Simulation summary

NbMn2Ga [Fm-3m], spins alternating (110) planes by LDA+SOC (remark: doubtful: it includes the strain energy of another functional's geometry) => energy referenced to the solution from a ferromagnetic initial guess 39.22 meV per Mn atom
Al3Np [Pm-3m, no. 221], +4.5% axial strain along [110] at fixed cross-section by SevenNet-0 (machine-learned potential) (remark: not the ground state) => lowest optical-branch frequency at the BZ center (negative for an imaginary mode) 75.41 cm-1
Li4SiGeS6 [Cm, no. 8], (001) biaxial strain, ε = -1.5% by DFT (PBEsol) => cell volume per atom 19 A^3/atom
NbHfBa2O6 [Fm-3m, no. 225] by HSE12 => calculated E_g 0.0 eV